Calculations on a two-dimensional crystal of indium monosulfide with r2SCAN+rVV10 yield an EA of 3.6 eV.
With RPBE, we obtain for a two-dimensional crystal of Sn3ICl5 (remark: doubtful) an EA of 3.9 eV.
With HSE06, we obtain for a two-dimensional crystal of ordered Mo0.5W0.5S2 (under an in-plane biaxial strain of +6%) an EA of 4.8 eV.
With r2SCAN+rVV10, we obtain for a two-dimensional crystal of MoSSe (uniaxially strained in-plane by -1.5%, normal to a shortest lattice vector) (remark: doubtful) an EA of 4.3 eV.
Calculations on a two-dimensional crystal of PtPdSe2S2 (under an in-plane biaxial strain of -0.8%) with HSE06 yield an EA of 4.0 eV.
Calculations on a sheet of InGaSeTe2 (on the lattice of InSbSeTe2) with PBE yield an EA of 4.3 eV.
With PBEsol, we obtain for a two-dimensional crystal of GeBi2Te4 (remark: doubtful) an EA of 4.3 eV.
With r2SCAN+D3(BJ), we obtain for a two-dimensional crystal of ordered InSe0.5S0.5 (remark: doubtful) an EA of 4.4 eV.